a single Ag adatom on W(211) was studied in PBEsol, where its nearest W neighbor distance in the transition-state geometry of the most favorable hop equals 2.75 Å, its saddle-point height over the outermost atom of the clean surface, lowest-energy hopping path equals 1.54 Å, its QTAIM (Bader) charge at the saddle point of the lowest-barrier hop equals -0.24 e and its magnitude of the Hirshfeld atomic spin population N↑ − N↓ of the adatom at the easiest hop's saddle point equals 0.00 μ_B.